| crystal | symmetry | case | method | remark | result |
|---|---|---|---|---|---|
| bare tungsten(110) | - | pentakis(dimethylamido)tantalum adsorbed on a full inhibitor layer of acetic acid (bound by AcOH → C2H3O2* + ½ H2; 7.4 per nm²), cell footprint 1.48 nm² | transition-state theory on optB88-vdW//r2SCAN+rVV10 | not checked against measurements; with estimated vibrations | log10 of the rate constant of molecular desorption in s⁻¹ (150 °C) 11.0; log10 of the rate constant of molecular desorption in s⁻¹ (250 °C) 12.7 |
| dissociative electron attachment to gas-phase SOCl yielding Cl⁻ and SO | - | - | B2GP-PLYP-D3(BJ)//ωB97X-D3(BJ) | not checked against measurements | thermochemical threshold energy at 0 K -1.30 eV |
| Ru2Al3 | I4/mmm, No. 139 | random vacancies on the Ru sublattice, 8% of Ru sites, equivalent to 3.0 per 100 total lattice sites, no thermal vibrations, isotropic average | PBEsol + Kubo-Greenwood | not checked against measurements | residual resistivity 64.8 μΩ cm; residual resistivity per defect concentration 22 μΩ cm per % of sites |
| H adatom on Rh(111) precovered with 6.0 Cl atoms per nm² | - | 1.01 nm² of surface per periodic cell | rev-vdW-DF2 | this method missed its lab check on clean surfaces | formation energy (against H2(g)) -0.33 eV; change in adsorption energy from the clean surface (positive if weaker) 0.19 eV |